With r2SCAN meta-GGA, we obtain for the 9 O atoms (those within 4 Å of the defect) at interstitial H (charge -1; as H on metal; nearest metals Ga at 1.6 Å, In at 2.1 Å, Zn at 2.6 Å, Zn at 3.2 Å and Zn at 3.3 Å) in amorphous InGaZnO4 (cooled at 3 K/ps) (remark: not checked against measurements; a learned potential made the glass; usually not the lowest form at this charge; includes a lasting rearrangement of the glass; without the cell's charged background, about 0.2 eV higher per unit of positive charge) an initial-state contribution to the mean oxygen 1s binding-energy shift from the same atoms in the absence of the defect of 0.15 eV.